Simulation summary

r²SCAN predicts that hexagonal LaIr6Ge4 (P-6m2, hexagonal) has a D(EF) of 0.32 per eV per atom. r²SCAN gives MgZn2-type ErRe2 a D(EF) of 0.70 per eV per atom. r²SCAN predicts that MnFePt2 (Cmmm) has a D(EF) of 0.51 per eV per atom. r²SCAN gives monoclinic Zr3Ti2Co4 (C2/m, monoclinic) a D(EF) of 0.70 per eV per atom.